First-principles data

| formula | symmetry | system | method | remark | result |
|---|---|---|---|---|---|
| Nb2FePd | P4/mmm | (110) surface, 4.0 Å film | MACE-MPA-0 (machine-learned potential) | - | surface energy per unit area 1.90 J/m² |
| A15 Nb3Te | - | Mg_{Nb} center, 1 out of 24 | r2SCAN-L | doubtful: it includes the strain energy of another functional's geometry | substitution energy 1.42 eV |
| Y3PtZn3Si2 | - | film with its surfaces parallel to the (10-10) planes, ≈12-Å-thick layer with the outermost Y substituted by La, indices in the ordered crystal's lattice basis | AM05 | - | work function 2.09 eV |
| MgScPd4Sn2 | R-3m, rhombohedral | (11-20) slab, 9.1 Å thick layer | r2SCAN+SOC | - | work function 4.10 eV |
| GaAl7P3As5 | Pm, monoclinic | Zn_{Al} center (site 6 of 7), 1 out of 14 | PET-MAD-S 1.6 (machine-learned potential) | - | substitution energy 0.97 eV |
| beta-ZrSi | Cmcm | Al substituting for Si, 1 in 12 | PBEsol | - | substitution energy 0.87 eV |
| MgCdSi2P4 | I-4, tetragonal | B_{Si} center (site 1 of 2), 1 out of 8 | rSCAN | doubtful: it includes the strain energy of another functional's geometry | substitution energy 1.78 eV |
| CePtIn | P-62m | neutral In-on-Pt antisite (next to 6 Ce and 3 In), 27-atom cell, from the pure elements | PBEsol | - | formation energy E_f 2.10 eV |
| Ca4Ir | I4_1/amd, tetragonal | Ru_{Ir} center, 1 out of 6 | MACE-MPA-0 (machine-learned potential) | - | substitution energy 1.54 eV |
| PtPd2Te3Se3 | R3, rhombohedral | - | rVV10 | - | formation energy per atom -0.30 eV per atom |
| Bi2Sb2SeTe5 | Cm, monoclinic | S_{Te} center (site 3 of 5), 1 out of 15 | PBE0@PBE | - | computed largest energy gap near the Fermi level 1.123 eV; computed energy gap between occupied and unoccupied states 1.123 eV |
| ZnHfN2 | R-3m, rhombohedral | - | HSE03 | - | computed band-gap energy 2.03 eV |
| Rb2SiS3 | C2/m, monoclinic | B_{Si} center, 1 out of 6 | PBEsol | - | net spin magnetic moment per cell 1 μB; largest atomic spin magnetic moment 0.238 μB |
| Ba6NiCu | P-31c | (10-10) surface, 13.2 Å film | r2SCAN | - | work function 2.33 eV |
| stannite-type Cu2ZnSiTe4 | - | Ta_{Cu} center, 1 out of 10 | PBEsol | doubtful: the moment doesn't fit the electron count, so bands are partly filled on this k-mesh | net spin magnetic moment per cell 1.188 μB; largest atomic spin magnetic moment 0.479 μB |
| Zr2S3 | R-3, rhombohedral | (11-20) slab, 6.1 Å thick layer | PBEsol | - | DOS near E_F (about ±0.2 eV) 0.416 states/eV per atom |